PET-OMAD-S (machine-learned potential) predicts that Ga4AlP5 (I-4m2) has a softest optical mode frequency at q = 0 (negative if unstable) of 72.30 cm⁻¹, a Tr(κ_L)/3 at 300 K of 42.48 W/(m·K), a basal-plane (⊥ c) lattice thermal conductivity at T = 300 K of 48.52 W/(m·K) and a mean phonon thermal conductivity κ_ph at 300 K, excluding phonon-isotope scattering of 43.87 W/(m·K).